DFT results

r2SCAN+rVV10 gives LaPoF(10-13) surface (P6_3/mmc) a specific surface energy of 0.74 J m⁻². DFT-r2SCAN gives the (001) surface of Ba2Rh3IrP4 (P-4m2) a specific surface energy of 0.70 J m⁻².